Calculated properties

Fe2Sr3O4Cl2 (space group I4/mmm) | r²SCAN+U (remark: without LO-TO splitting) | highest phonon wavenumber at q = 0 (without LO–TO splitting): 521 cm-1
alpha2-AlTi3 | DFT-r2SCAN (remark: without LO-TO splitting) | highest phonon wavenumber at q = 0 (without LO–TO splitting): 319 cm-1
Ag6SiO4(SO4) (space group I41/amd) | DFT-r2SCAN (remark: without LO-TO splitting) | highest phonon wavenumber at q = 0 (without LO–TO splitting): 1091 cm-1
NbCu2NdSr2O8 (space group I4/mcm) | DFT-r2SCAN (remark: has imaginary modes; without LO-TO splitting) | highest phonon wavenumber at q = 0 (without LO–TO splitting): 851 cm-1